DFT results

formula & space group & case & method & result & observed \\
\hline
intermetallic Mn$_{2}$CoZn & #136 & - & r2SCAN & density 7.52 g/cm³; energy above competing phases 94 meV/atom; cohesive energy 3.26 eV/atom; states at Fermi level 0.50 per eV per atom & - \\
strontium hafnium zirconium oxide (Sr$_{4}$HfZrO$_{8}$) & #65 & - & r2SCAN & density 5.78 g/cm³; energy above competing phases 29 meV/atom; cohesive energy 6.41 eV/atom & - \\
silver nickel niobium oxide (Ag$_{3}$NiNbO$_{5}$) & #4 & - & r2SCAN+U & density 6.77 g/cm³; energy above competing phases 7 meV/atom & - \\
GeIrF$_{8}$ & #5 & - & r2SCAN+rVV10 & density 5.98 g/cm³; energy above competing phases 13 meV/atom; cohesive energy 3.95 eV/atom & - \\
yttrium tantalum oxide (Y$_{2}$TaO$_{5}$) & #62 & - & r2SCAN & density 6.98 g/cm³; energy above competing phases 151 meV/atom; cohesive energy 7.25 eV/atom; states at Fermi level 0.14 per eV per atom & - \\
palladium hafnium oxide (PdHf$_{2}$O$_{5}$) & #2 & no spin & r2SCAN & density 9.52 g/cm³; cohesive energy 6.81 eV/atom; states at Fermi level 0.076 per eV per atom & - \\
LaCoO$_{3}$ (lanthanum cobalt oxide) & #62 & - & r2SCAN+U & density 6.85 g/cm³ & LaCoO3 (perovskite, R-3c): density 7.3 g/cm³ (from unit-cell volume) \\
Bi$_{2}$TeSe$_{5}$ & #147 & - & r2SCAN+rVV10 & density 6.71 g/cm³; energy above competing phases 14 meV/atom; cohesive energy 2.90 eV/atom & - \\
lutetium manganese silicide (LuMnSi) & #62 & - & r2SCAN & density 8.00 g/cm³; energy above competing phases -31 meV/atom; cohesive energy 4.73 eV/atom; states at Fermi level 0.69 per eV per atom & - \\
cadmium gold sulfide (CdAuS$_{2}$) & #65 & - & r2SCAN & density 7.70 g/cm³; cohesive energy 2.98 eV/atom; states at Fermi level 0.059 per eV per atom & - \\
Ba2Ta4Se3S5 & Pm & - & r2SCAN+rVV10 & density 7.29 g/cm³; energy above competing phases 29 meV/atom; cohesive energy 5.89 eV/atom & - \\
intermetallic Mn$_{3}$Ru & #71 & - & r2SCAN & density 8.03 g/cm³; energy above competing phases 7 meV/atom; cohesive energy 4.14 eV/atom; states at Fermi level 0.52 per eV per atom & - \\
strontium bismuth nickel selenide (SrBi$_{2}$NiSe$_{5}$) & #11 & - & r2SCAN & density 6.22 g/cm³; energy above competing phases 62 meV/atom; cohesive energy 3.41 eV/atom; states at Fermi level 0.14 per eV per atom & - \\
Sr3IrO5 & Pnnm & - & r2SCAN & density 6.76 g/cm³; cohesive energy 5.33 eV/atom & - \\
antifluorite dirubidium oxide & - & - & r2SCAN & density 4.04 g/cm³; energy above competing phases -129 meV/atom; cohesive energy 2.50 eV/atom & density 4 g/cm³ (cubic, 298 K), cohesive energy 179.8 kcal/mol (experimental atomization energy per formula unit) \\
indium gallium nitride (InGa$_{5}$N$_{4}$) & #12 & - & r2SCAN & density 6.26 g/cm³; energy above competing phases 45 meV/atom; cohesive energy 4.05 eV/atom; states at Fermi level 0.09 per eV per atom & - \\
BeGaSiP$_{3}$ & #160 & - & r2SCAN+rVV10 & density 3.09 g/cm³; energy above competing phases 134 meV/atom; cohesive energy 4.07 eV/atom; states at Fermi level 0.03 per eV per atom & - \\
Li$_{5}$SbSe & #109 & - & r2SCAN & density 3.10 g/cm³; energy above competing phases 61 meV/atom; cohesive energy 2.83 eV/atom & - \\
K5Ag6TbCu2F32 & C2 & - & HSE06 & density 3.77 g/cm³; energy above competing phases 20 meV/atom & - \\
CuNiCoFeO$_{4}$ & #14 & - & r2SCAN+U & density 5.99 g/cm³; energy above competing phases 29 meV/atom & - \\
MgZnHfGeO6 & P21/c & no spin & r2SCAN & density 5.94 g/cm³; cohesive energy 5.60 eV/atom & - \\
magnesium zinc oxide (MgZn$_{3}$O$_{4}$) & #221 & - & r2SCAN & density 6.14 g/cm³; energy above competing phases 74 meV/atom; cohesive energy 4.08 eV/atom & - \\
Hf3W3Tc3Zn & P4mm & - & r2SCAN & density 14.45 g/cm³; energy above competing phases 46 meV/atom; cohesive energy 6.62 eV/atom; states at Fermi level 0.48 per eV per atom & - \\
Co$_{2}$Si$_{3}$O$_{8}$ & #24 & - & r2SCAN & density 3.29 g/cm³; energy above competing phases 73 meV/atom; cohesive energy 5.94 eV/atom & - \\